Calculated properties

## dissociation of adsorbed HCOOH into adsorbed HCOO and H on Rh(211) at an EtCp precoverage of 1.7 nm⁻², lateral cell area: 1.78 nm²
RPBE//rev-vdW-DF2 results
remark: the clean surface's cell may differ in width
difference in gas-referenced transition-state energy between the covered and clean surfaces (covered − clean): -0.10 eV

## gaseous Zn(dmae), name: (2-dimethylaminoethoxo)zinc
G0W0@ωB97X-D3(BJ)//ωB97X-D3(BJ) results
remark: not checked against measurements
electron binding energy of occupied level 25, numbered downward from the highest with degenerate levels taken together: 28.7 eV
electron binding energy of occupied level 26, numbered downward from the highest with degenerate levels taken together: 29.6 eV

## amorphous ternary oxide containing indium and zinc in a mole ratio of 1 to 5, Zn atom (bonded to 4 O; 2.71 Å from the defect) at interstitial H (charge -1; as a hydroxyl; nearest metals Zn at 2.5 Å, Zn at 2.6 Å, Zn at 2.6 Å, Zn at 2.7 Å and In at 2.7 Å)
DFT-r2SCAN results
remark: not checked against measurements; a learned potential made the glass; it may ionize in a larger cell; metals trap two of the electrons, and in HSE06 such forms are almost never as stable as charge +1; includes a lasting rearrangement of the glass; without the cell's charged background, about 0.2 eV higher per unit of positive charge; with the core hole its sign may differ
Zn 1s BE shift (initial state only) vs. mean Zn BE of the defect-free film: -0.09 eV
initial-state chemical shift of the Zn 1s XPS binding energy from the same atom's defect-free value: -0.28 eV

## sublimation 1/2 Hf2(C6H15NSi)2(NMe2)4(s) → HfC10H27N3Si(g) (C6H15NSi has SMILES CC[Si]([N-2])(CC)CC), molecular crystal, P21/c symmetry, primitive-cell Z = 2, hypothetical structure with the Ti analogue as template
r2SCAN+rVV10//rev-vdW-DF2 results
remark: the same calculation in rev-vdW-DF2 missed its lab check on differences between like compounds
sublimation energy at 0 K without ZPE: 362.5 kJ mol⁻¹
solid-to-gas enthalpy change at 298 K: 360.2 kJ mol⁻¹